Ir(111)/WO3(001) | r2SCAN+rVV10 (remark: this method failed a lab check: a work of adhesion's change between two substrates) | W_sep 0.74 J/m² | W_adh (upper limit 2 × metal surface energy) 0.74 J/m² | equilibrium contact angle 138 °
Fe(110) on Na2O(111) (antifluorite structure) | r2SCAN+rVV10 (remark: this method failed a lab check: a work of adhesion's change between two substrates) | W_sep 0.60 J/m² | W_adh (upper limit 2 × metal surface energy) 0.60 J/m² | equilibrium contact angle 142 °